Calculated properties

formula & symmetry & case & theory & remark & electron effective mass m* [m₀] \\
\hline
VLiF$_{3}$ & No. 148 & -1% biaxial strain in the (0001) plane & PBEsol & doubtful & 4.84 \\
Sr2HfSnO6 & C2/m & - & optB88-vdW & doubtful & 0.40 \\
Hg$_{3}$CdI$_{8}$ & No. 111 & - & PBEsol+D3(BJ) & - & 0.20 \\
Ga2Al5BN8 & P3m1 & on the lattice of In2Al5BN8 & PBE & - & 0.26 \\
Sc4InN5 & R-3m & +2.25% shear strain between [0001] and [1-100] & PBEsol & doubtful & 0.38 \\
cubic ZrSrO$_{3}$ & No. 221 & - & PBE & - & 0.51 \\
GaAlN2 & R3m & +3% biaxial strain in the (0001) plane & r2SCAN & - & 0.21 \\
NaK$_{2}$AsCl$_{6}$ & No. 225 & at 4 GPa & PBEsol & - & 0.49 \\
In2GaAlO6 & Cm & (001) biaxial strain, ε = +2% & LAK & - & 0.26 \\
Al$_{2}$YLuO$_{6}$ & No. 225 & - & rSCAN & - & 0.47 \\
Zn$_{2}$Cd$_{2}$S$_{3}$Se & No. 156 & - & PBE & - & 0.12 \\
BeCd$_{3}$S$_{3}$Se & No. 160 & - & PBEsol & - & 0.16 \\
InCuCl$_{4}$ & No. 10 & - & optB88-vdW & - & 0.55 \\
MgZnO2 & P3m1 & - & rSCAN & - & 0.30 \\
MgZn3O4 & Pmm2 & +0.8% uniaxial strain along [100] & r2SCAN & - & 0.25 \\
Mo$_{2}$Se$_{3}$Te & No. 156 & +1.2% biaxial strain in the (0001) plane & PBE & doubtful & 0.57 \\
Zn$_{2}$SeTe & No. 156 & -3.6% uniaxial strain along [0001], other dimensions held & PBE & - & 0.10 \\
YSc2In2N5 & Immm & -2% biaxial strain in the (100) plane & PBEsol & - & 0.61 \\
Sn$_{2}$BiKO$_{6}$ & No. 225 & - & LAK & - & 0.31 \\
SiGe2N4 & P21/m & +1.5% shear strain between [001] and [010] & PBE & - & 0.33 \\
AlIn$_{2}$ScO$_{6}$ & No. 187 & on the lattice of ScGa2AlO6 & PBE & - & 0.31 \\
Al$_{3}$As$_{2}$Sb & No. 156 & +1% biaxial strain in the (0001) plane & r2SCAN & - & 0.21 \\
Te$_{2}$MoO$_{9}$ & No. 65 & - & PW91 & doubtful: the gap is so narrow that the bands may be inverted & 0.35 \\
Al$_{3}$PAs$_{2}$ & No. 36 & +3% uniaxial strain along [010], other dimensions held & rSCAN & - & 0.32 \\